Simulation summary

GGA-PBEsol gives ordered Sn0.375Si0.625 (space group #160) (pressurized to 4 GPa) a lowest optical phonon frequency at Γ (imaginary shown as negative) of 42.16 cm-1.
r²SCAN+D3(BJ) predicts that VPtS3Se (space group #156) has a mean atomic volume of 19 Å³/atom.
rev-vdW-DF2 predicts that YCo2SiP (space group #107) has a mean atomic volume of 14 Å³/atom.
SevenNet-0 (machine-learned potential) gives IrRu (space group #12) a highest Gamma-point phonon wavenumber of the calculated cell of 129.8 cm-1 and a ΔH_mix from the P63/mmc end members Ru and Ir of -37.53 meV atom⁻¹.
GGA-PBEsol predicts that TaNbW8Mo2 (space group P-1) has a speed of sound (longitudinal, polycrystalline) of 5.314 km s⁻¹, a polycrystalline shear wave velocity of 2.848 km s⁻¹ and a Debye temperature from elastic wave velocities of 376.7 K.
r2SCAN meta-GGA predicts that CuAu-ordered In0.5Ga0.5Sb (space group #115) has an a-axis lattice constant of 4.478 Å, a lattice constant c of 6.375 Å, a density ρ of 5.559 g/cm^3 and an average distance from each atom to its closest neighbor of 2.718 Å.
GGA-PBEsol gives KAg2Sb (space group Fm-3m) (on the lattice of KNa2Sb) an average DOS within approximately ±0.2 eV of the Fermi level of 0.217 states/eV per atom and an average Fermi velocity of 6.007 10⁵ m/s.
PET-OMAD-S (machine-learned potential) gives BaCa2Sb2 (space group #164) an E_f of -1.1 eV/atom.